First-principles data

Task: estimate the HSE06 result for an O interstitial paired with an O interstitial (O_i–O_i) in α-Al2O3 (minimum-energy configuration at every charge state) (remark: the supercell may bias an open shell's anisotropy; not checked against measurements).
Answer: thermodynamic transition level ε(+2/+1) relative to the valence band maximum at a hydrostatic volumetric strain of -1.5% 0.900 eV, thermodynamic transition level ε(+2/+1) relative to the valence band maximum at a hydrostatic volumetric strain of +1.5% 1.034 eV, CTL (+2/+1) referenced to the valence band edge, +2% in-plane biaxial strain on (001) 0.916 eV, (+2/+1) charge transition level above the VBM at -1% strain under uniaxial stress along [100], most favorable defect orientation 0.913 eV and (+2/+1) charge transition level above the VBM at +1% strain under uniaxial stress along [100], most favorable defect orientation 0.940 eV